Formula  Space group  Method  Result
monoclinic Tl2UGeSe4  P2/m  r2SCAN+rVV10  formation energy -0.81 eV/atom
tetragonal TiTa2W3  P4/mmm  r2SCAN  states at Fermi level with spin-orbit coupling 1.06 per eV per atom; cohesive energy with spin-orbit coupling 7.09 eV/atom
orthorhombic LaPdAu2  Cmcm  r2SCAN  elastic constant (C44) 31.5 GPa; elastic constant (C55) 37.2 GPa; elastic constant (C66) 17.8 GPa
Li5NIBr  Imm2  r2SCAN  field gradient Vzz (N) 1.05 ×10²¹ V/m²; field gradient's asymmetry (N) 0.86; quadrupole coupling size (N) 0.520 MHz; highest NQR line (N) 0.502 MHz; field gradient Vzz (I) 5.81 ×10²¹ V/m²; field gradient's asymmetry (I) 0.14
orthorhombic Pd3InSb2  Cmcm  r2SCAN  mean Bader charge (Pd) -0.49 e; mean Bader charge (In) 0.67 e; mean Bader charge (Sb) 0.39 e
orthorhombic Ag2Au6Ge  Cmmm  r2SCAN  electrons per atom (filled shells, Ag 4d) 9.9; band centre from the Fermi level (filled shells, Ag 4d) -4.48 eV; electrons per atom (filled shells, Au 5d) 9.7; band centre from the Fermi level (filled shells, Au 5d) -4.37 eV; electrons per atom (filled shells, Ge 4s) 1.7; band centre from the Fermi level (filled shells, Ge 4s) -8.25 eV
tetragonal Ba2FeScAsO3  P4/nmm  r2SCAN  elastic constant (C11) 156 GPa; elastic constant (C12) 66.3 GPa; elastic constant (C13) 53.4 GPa; elastic constant (C33) 112 GPa; elastic constant (C44) 47.0 GPa; elastic constant (C66) 68.4 GPa
monoclinic Sc2Nb4Si3C3  C2/c  r2SCAN  formation energy -0.67 eV/atom